DFT results

[r²SCAN] chalcopyrite AlAgTe2, at 2 GPa: wavenumber of the lowest-lying optical phonon at the Brillouin zone centre (negative if imaginary) = 27.44 cm-1, mean κ_lat (T = 300 K) = 1.659 W/mK, lattice thermal conductivity perpendicular to the c axis at room temperature = 1.740 W/mK, c-axis lattice thermal conductivity at room temperature = 1.497 W/mK, mean phonon thermal conductivity κ_ph at room temperature, excluding phonon-isotope scattering = 1.667 W/mK
[HSE] trigonal ZnMg5Te6 in P-31m, No. 162: wavenumber of the lowest-lying optical phonon at the Brillouin zone centre (negative if imaginary) = 49.67 cm-1